Calculated properties

formula; system; functional; remark; vertical level above valence band of amorphous Si3N4 (charge -2 to -3) [eV]; relaxation energy after the vertical transition (charge -2 to -3) [eV]; vertical level above valence band of amorphous Si3N4 (charge -3 to -2) [eV]; relaxation energy after the vertical transition (charge -3 to -2) [eV]; mass-weighted displacement ΔQ between the charge states (-2/-3) [amu^½ Å]
N vacancy near the interface of SiO2 on Si3N4 (model 2); z = 6.3 Å into a-Si3N4 (z = 0 at interface 2), bonding neighbors: 3 Si; HSE06; "one site in one model; a metastable level; the glass itself may hold the carrier; the defect moves or rebonds away from this site; not converged with the cell's size; this method missed its lab check"; 4.90; 0.94; 2.77; 1.19; 2.1